We ran AM05 on a neutral Te interstitial in HgZnSeTe (space group P3m1, No. 156) (32-atom cell, from the pure elements) (remark: doubtful: it includes the strain energy of another functional's geometry) and found that its energy of formation is 2.78 eV.
When a neutral Ge vacancy (site 2 of 3) in SiGe (space group C2) (30-atom cell, Ge-rich) is calculated with OFR2 (remark: doubtful: it includes the strain energy of another functional's geometry), the energy of formation is 3.35 eV.